Computed values

PET-MAD-S 1.6 (machine-learned potential) run on orthorhombic calcium diiodide (CaI₂) (Pnnm), (0 0 1) surface, 6.8 Å film finished: γ_surf = 0.34 J m-2
SevenNet-l3i5 (machine-learned potential) run on cubic iridium monosilicide (IrSi) (P2₁3), (0 0 1) surface, 9.5 Å film finished: γ_surf = 0.91 J m-2
SevenNet-l3i5 (machine-learned potential) run on MnCoB2 (Pmn21), (100) surface, 9.1 Å film finished: γ_surf = 2.63 J m-2
WC run on PdNiSi2 (Pmn21), (010) surface, 10.7 Å film (remark: doubtful: it includes the strain energy of another functional's geometry) finished: γ_surf = 1.97 J m-2
DFT (PBE) run on TiBrCl (P4/nmm), (100) surface, 11.5 Å film (remark: doubtful: the reference from which the result counts may be unsound) finished: γ_surf = 0.10 J m-2
DFT (PBEsol) run on WMoGeSi3 (Amm2), (010) surface, 4.6 Å film finished: γ_surf = 2.25 J m-2
MACE-MPA-0 (machine-learned potential) run on tetragonal ordered Rb₀.₅K₀.₅Cl (P4/mmm), (1 1 0) surface, 9.4 Å film finished: γ_surf = 0.13 J m-2
DFT (PBE) run on trigonal B2 N1 P1 (P3m1), (112̄0) surface, 5.8 Å film (remark: doubtful: it includes the strain energy of another functional's geometry) finished: γ_surf = -0.52 J m-2